First-principles data

At the GGA-PBEsol level, the (110) surface plane of Mg₂ZrTi intermetallic (P4mm) (4.2 Å film) shows a calculated band gap of 0.00 eV.